{"formula": "B2 potassium bromide", "case": "temperature: 300", "xc": "Boltzmann equation in r²SCAN+rVV10", "average κ_lat (r2SCAN+vdW, 300 K) [W/(m·K)]": 1.48, "lab value": "KBr (NaCl structure, Fm-3m): thermal conductivity = 3.8 W/(m K) (298 K)"}
{"formula": "LiThCuAs2", "sg": "P3m1", "xc": "DFT-r2SCAN", "atomic volume [Å³/atom]": 21}